1. Sb2SSe2, atomically thin sheet, parallel bilayer, Se-on-Se stacking: r2SCAN+D3(BJ) IP 5.41 eV
2. MgCaSbI, atomically thin sheet, 180°-twisted bilayer, I-on-Ca stacking: HSEsol IP 5.61 eV
3. ZrSeHI, atomically thin sheet: HLE17 (remark: doubtful) IP 6.05 eV
4. ordered Sn0.5Ge0.5Te, atomically thin sheet, bilayer, parallel stacking, Sn over Te: vdW-DF2 (remark: doubtful) IP 4.79 eV